Formula & Symmetry & Method & L* & CIELAB red-green coordinate a* & b* value & Chroma C* \\
\hline
La2MgGa3Al4 & P-4m2 & r2SCAN & 80 & 0.00 & -2 & 2 \\
Ni4ZnAl5 & P4/mmm, #123 & r2SCAN & 81 & 2 & 10 & 10 \\
HfZn5 & P-62m & r2SCAN & 79 & -2 & 2 & 3 \\
La4AsTe2S & P2/m & r2SCAN+rVV10 & 50 & -7 & -10 & 12 \\
Cu3InTe4 & P-4m2 & r2SCAN+rVV10 & 54 & -6 & 2 & 7 \\
YNi4Ga8 & I4/mmm, #139 & r2SCAN & 77 & -2 & 1 & 2 \\
Sc2PdGe2 & P4/mbm, #127 & r2SCAN & 73 & 1 & -2 & 3 \\
Zr2RuPd & P4/mmm & r2SCAN & 75 & 5 & 7 & 8 \\
Pt2CoGa & I4/mmm, #139 & r2SCAN & 79 & -1 & 1 & 2 \\
Mg2Zn2Al3 & C2/m, #12 & r2SCAN & 92 & -1 & -1 & 2 \\
YSc2Mg & P4mm, #99 & r2SCAN & 78 & -3 & 2 & 4 \\
ZrPdCu & I4mm, #107 & r2SCAN & 74 & 1 & 7 & 7 \\
pentamagnesium digallide & C2/c, #15 & r2SCAN & 89 & -2 & -1 & 2 \\
ScNiPtSn & F-43m & r2SCAN & 72 & 6 & 3 & 6 \\
InGa2 & I4/mmm & r2SCAN & 97 & 0.00 & 0.00 & 0.00 \\
LaPtSi2 & Cmcm & r2SCAN & 75 & 0.00 & 4 & 4 \\
BaSrSn6 & R-3m & r2SCAN & 85 & 0.00 & -1 & 1 \\
TiNiRuRh & Pmmm, #47 & r2SCAN & 85 & -1 & 0.00 & 1 \\
PdV2Se2S4 & C2/m, #12 & r2SCAN+rVV10 & 70 & 1 & 0.00 & 1 \\
MgPt2O6 & P-31m & r2SCAN & 48 & -4 & -6 & 7 \\
BaNiZn & Pnma, #62 & r2SCAN & 76 & 1 & 4 & 4 \\
MoIr3Al2 & P4/mmm, #123 & r2SCAN & 80 & -2 & 5 & 6 \\
Sc4Pt3Ge & R-3m, #166 & r2SCAN & 69 & 2 & 7 & 7 \\
1T-platinum diselenide & - & r2SCAN+rVV10 & 74 & 2 & -5 & 5 \\